{"compound": "tetragonal CoTa8", "space_group": "I4/mmm", "system": "(001) plane strained biaxially by -3%", "method": "DFT (r2SCAN)", "density of states within about 0.2 eV of the Fermi level [states/eV per atom]": 0.799, "energy relative to the unstrained cell [meV/atom]": 30.31, "mean in-plane stress, positive in tension [GPa]": -9.917}
{"compound": "tetragonal Pd4Pt2La2B", "space_group": "I4/mmm", "method": "TPSS", "density of states within about 0.2 eV of the Fermi level [states/eV per atom]": 0.434}
{"compound": "AlTi2C MAX phase", "space_group": "P6_3/mmc", "system": "uniaxially strained by -1% along [0001]", "method": "WC", "density of states within about 0.2 eV of the Fermi level [states/eV per atom]": 0.340}
{"compound": "monoclinic Sn2Ni3Cu2", "space_group": "C2/m", "system": "(001) plane strained biaxially by +0.75%", "method": "DFT (PBEsol)", "density of states within about 0.2 eV of the Fermi level [states/eV per atom]": 0.609, "energy relative to the unstrained cell [meV/atom]": 0.774, "mean in-plane stress, positive in tension [GPa]": 1.155}